Computed values

Crystal & Space group & Method & Remark & Result \\
\hline
GaSb, doped with 10^20.1 cm⁻³ Zn, grown at 700 °C with anion share 0.9 and 10^−1 bar of hydrogen, annealed at 400 °C & - & VASP (PBEsol) & - & log10 of the p-type carrier density in 1/cm³ 20.10; acceptor ionization energy 0.0105 eV; log10 of the solid solubility limit in atoms/cm³ 20.79; dopant supersaturation -0.516 eV \\
TiRe (B$_{2}$) evaluated at 0.2 on the Re-richness scale & - & DFT-PBE & - & mean electron work function 3.38 eV; mean surface stress 0.0490 N/m \\
hexagonal RbAs$_{4}$O$_{6}$I & P6/mmm & r²SCAN+rVV10 & - & volume 18.6 Å3/atom \\
(001)-oriented tetragonal LiIrP surface & P4/nmm & r²SCAN+rVV10 & - & specific surface energy 0.63 J/m² \\
(0001)-oriented β-ZrNBr surface & - & band alignment in G0W0 (on r²SCAN's bands) & - & ionisation potential of the most stable crystal face from one-shot GW 7.10 eV; EA (G0W0) 4.51 eV \\
rhombohedral NiPt$_{2}$B$_{2}$ & R$\bar{3}$m & DFT-PBE & - & net spin moment 0.00 μ_B/atom \\
orthorhombic Pr$_{4}$Zn$_{2}$P$_{2}$O$_{5}$ & Cmce & DFT (r2SCAN) & - & surface energy weighted by Wulff facet area fractions 0.61 J/m²; largest {hkl} Wulff area fraction 69 %; elongation of the Wulff shape 1.08 \\
Ga$_{2}$AsP region 0.7 µm thick with a doping level of 5 × 10¹⁵ cm⁻³ & - & VASP (mBJ) & - & V$_{BR}$ 34.4 V; threshold for impact ionisation by electrons 3.16 eV \\
H in Ir with 50 ppm Ti at 555 °C and −1.5 GPa & - & PBE with harmonic transition-state theory and trapping & positive pressure is hydrostatic tension & log10(D$_{app}$ [m²/s]) -9.667 \\
tetragonal Sb(PO$_{4}$)F$_{2}$ & P4/n & DFT (r2SCAN) & - & volume 16.3 Å3/atom \\
monoclinic CaHPO$_{4}$ & P2$_{1}$ & DFT-PBEsol & - & calculated band-gap energy 5.63 eV \\
tetragonal BaWO$_{4}$ & - & DFT (r2SCAN) & - & volume 16.8 Å3/atom \\
zinc-doped GaSb containing 45 mol% GaAs, with a dopant concentration of 10^20 cm⁻³, after growth in 10^−1 bar of hydrogen at 700 °C and anion share 0.5 followed by annealing at 450 °C & - & our DFT code (r²SCAN) & - & log10 of the p-type carrier density in 1/cm³ 20.00; log₁₀ of the concentration of compensating charges in cm⁻³ 13.17; dopant supersaturation -0.391 eV \\
monoclinic CoSn$_{17}$Se$_{35}$Br & Cm & r²SCAN+rVV10 & - & net spin moment 0.00 μ_B/atom \\
monoclinic Ce$_{2}$N$_{2}$Po & C2/m & r²SCAN+rVV10 & - & calculated band-gap energy 0.48 eV \\
B2 IrAl & - & DFT-PBE & - & volume 13.7 Å3/atom \\
Hf on nitride planes Al·Ga·Al·Al·Ga·Al·Al·Ga·Al·Al on GaN at −1% strain, In in channel plane 2 & - & DFT-PBEsol & planes in order from the GaN & sheet carrier density 15.6 10¹²/cm²; mean barrier height ⟨Φ$_{B}$⟩ 1.12 eV; buckling height of the least buckled nitride plane 0.58 angstrom; depth of the confined electron gas 3.35 angstrom; subband level spacing ΔE$_{sub}$ 0.954 eV \\
(101)-oriented tetragonal Pd$_{2}$B$_{2}$O surface & I4/mmm & DFT-PBE & - & specific surface energy 0.99 J/m² \\
MgCu2-type YPt$_{2}$ & - & DFT-PBEsol & - & ΔE$_{f}$ -1.10 eV/atom \\
GaAlSb2 & I-42d & hybrid DFT (HSE06) & - & calculated min. direct gap 1.57 eV \\
orthorhombic Mo$_{2}$SCl$_{2}$ & Cmcm & hybrid DFT (HSE06) & - & calculated band-gap energy 1.86 eV \\
cubic Cs$_{2}$Sn$_{2}$Se$_{3}$ & I2$_{1}$3 & r²SCAN+rVV10 & - & volume 44.5 Å3/atom \\
orthorhombic CeNiGa$_{2}$ & Cmcm & DFT (r2SCAN) & the magnetic order is undecided & maximum on-site magnetic moment 0.94 Bohr magnetons; magnetization 0.16 T; magnitude of the spin polarisation of the Fermi-level density of states 43 %; energy change from FM to the most stable non-FM ordering 1 meV per magnetic atom \\
hexagonal Al$_{2}$(SeO$_{3}$)$_{3}$ & P6$_{3}$/m & G0W0 with the Bethe-Salpeter equation (from r²SCAN) & - & calculated optical energy gap from BSE on top of G0W0 6.45 eV; lowest zero-momentum exciton energy E$_{X}$ (G0W0/BSE) 6.46 eV; calculated exciton binding energy included in the optical gap 1.26 eV \\